First-principles data

## hexagonal LaIr<sub>3</sub>Pt<sub>2</sub> (P6/mmm, #191)
HSE06 hybrid DFT results
elastic stiffness c33: 448.4 GPa
elastic stiffness c44: 115.1 GPa
isotropic Poisson ratio (VRH): 0.304
longitudinal sound velocity v<sub>l</sub> (polycrystalline): 4.639 km s⁻¹
transverse sound velocity v<sub>t</sub> of the polycrystalline aggregate: 2.462 km s⁻¹
Debye characteristic temperature from elastic data: 313.4 K

## tetragonal Ta<sub>5</sub>Cr (P4/mmm, #123)
DFT (PBEsol) results
elastic stiffness c33: 293.8 GPa
elastic stiffness c44: 34.12 GPa
isotropic Poisson ratio (VRH): 0.391
longitudinal sound velocity v<sub>l</sub> (polycrystalline): 4.189 km s⁻¹
transverse sound velocity v<sub>t</sub> of the polycrystalline aggregate: 1.772 km s⁻¹
Debye characteristic temperature from elastic data: 233.8 K

## trigonal Sn<sub>2</sub>As<sub>2</sub>Te<sub>5</sub> (P-3m1, #164)
rVV10 results
elastic stiffness c33: 49.34 GPa
elastic stiffness c44: 34.73 GPa
isotropic Poisson ratio (VRH): 0.243

## tetragonal InGa<sub>4</sub>As<sub>5</sub> (I-4, #82)
DFT (PBEsol) results
elastic stiffness c33: 102.5 GPa
elastic stiffness c44: 49.93 GPa
isotropic Poisson ratio (VRH): 0.254
empirically estimated Vickers hardness: 5.883 GPa
longitudinal sound velocity v<sub>l</sub> (polycrystalline): 4.679 km s⁻¹
transverse sound velocity v<sub>t</sub> of the polycrystalline aggregate: 2.688 km s⁻¹